At the PET-OMAD-S (machine-learned potential) level, a neutral vacancy on the H sublattice (V_H) in sodium hydride (Na₂H) (No. 164) (27-atom host supercell, H-rich regime) shows a defect formation enthalpy ΔHf of 0.43 eV.
At the RPBE level, the beta-tin nitride (0001) surface (5.2 Å thin film) (remark: doubtful: the gap is so narrow that the bands may be crossed or inverted) shows a calculated minimum direct band gap of 0.219 eV. In the lab, bulk Sn3N4 (γ, spinel, Fd-3m) shows a band gap of 1.6 eV (direct, approximate).